Calculated properties

When InGa3Se4 in P3m1 is calculated with r2SCAN+rVV10, the CBM effective mass is 0.13 m₀.

When orthorhombic zinc silicon nitride is calculated with PBE+D3, the CBM effective mass is 0.33 m₀.

When TaNbSe5 in Cm is calculated with mBJ, the CBM effective mass is 1.01 m₀.

We ran WC on double perovskite Cs2AgAsCl6 and found that its CBM effective mass is 0.33 m₀.

When yttrium(III) chloride in P6_3/m (-1.6% uniaxial strain along [0001]) is calculated with r²SCAN, the CBM effective mass is 1.30 m₀.

When Y2TaNbO8 in P2 is calculated with GLLB-SC, the CBM effective mass is 5.00 m₀.

When SnGe2O6 in C2 (-2% biaxial strain in the (010) plane) is calculated with GGA-PBE, the CBM effective mass is 0.40 m₀.

We ran PBE+rVV10L on P2Se5 in Fdd2 (-1.2% biaxial strain in the (100) plane) and found that its CBM effective mass is 0.54 m₀.

We ran GLLB-SC on HfZrSi2O8 in I-4m2 and found that its CBM effective mass is 2.31 m₀.

When Ba3Sc2O6 in I4/mmm (on the lattice of Ba3In2O6) is calculated with DFT-LDA, the CBM effective mass is 1.05 m₀.

When Al3B5N8 in Cm (+2% uniaxial strain along [100], other dimensions held) is calculated with PBEsol+D3(BJ), the CBM effective mass is 0.41 m₀.

When a 2D slab of tin(IV) sulfide (+2% biaxial strain in its plane) is calculated with TPSS, the CBM effective mass is 0.40 m₀.

When Cd5S2Se2Te in I-4m2 is calculated with GGA-PBEsol, the CBM effective mass is 0.06 m₀.

When Al2SeS in R3m is calculated with r2SCAN+rVV10, the CBM effective mass is 0.50 m₀.

We ran GFN1-xTB (tight binding) on ZrSi2N4 in Pm (-3.6% uniaxial strain along [010]) (remark: doubtful) and found that its CBM effective mass is 3.73 m₀.

We ran GGA-PBEsol on RbMg4ScAs4 in P2/m (+2% biaxial strain in the (001) plane) (remark: doubtful) and found that its CBM effective mass is 0.42 m₀.

We ran LAK on barium yttrium niobate in Fm-3m (remark: doubtful) and found that its CBM effective mass is 0.77 m₀.

We ran r2SCAN+D3(BJ)-ATM on In2Ga2SSe3 in P3m1 and found that its CBM effective mass is 0.15 m₀.

We ran GGA-PBEsol on Na4SeSO8 in F222 (-3.6% uniaxial strain along [100], other dimensions held) and found that its CBM effective mass is 0.66 m₀.

When ScNbO4 in P-4m2 (on the lattice of YNbO4) is calculated with GGA-PBE (remark: doubtful), the CBM effective mass is 0.61 m₀.

When Ga2AlP3 in P3m1 is calculated with PBE+D3(BJ), the CBM effective mass is 0.38 m₀.

We ran r²SCAN on YSc2AlN4 in Cm (+0.75% biaxial strain in the (100) plane) and found that its CBM effective mass is 0.31 m₀.

We ran rev-vdW-DF2 on WMoO6 in Pmc2_1 (+1% biaxial strain in the (001) plane) and found that its CBM effective mass is 0.93 m₀.

When Na4GeCS6 in Cm is calculated with GGA-PBE, the CBM effective mass is 1.40 m₀.